Formula	Symmetry	Case	Method	Remark	Result
Al4Co3Pt	P4/mmm, No. 123	-	PET-OMat-S (machine-learned potential)	without LO-TO splitting	highest phonon wavenumber at q = 0 (without LO–TO splitting) 382 1/cm
BiInS2	C2/m, No. 12	pressurized to 8 GPa	SevenNet-l3i5 (machine-learned potential)	-	cell volume per atom 22 Å^3/atom